orthorhombic AgNiSn8 (space group C222, orthorhombic) | MACE-MPA-0 (machine-learned potential) | atomic volume: 24.8 Å^3/atom
Sc2InGaN4 (space group P2/m) | r²SCAN | formation energy per atom: -1.06 eV/atom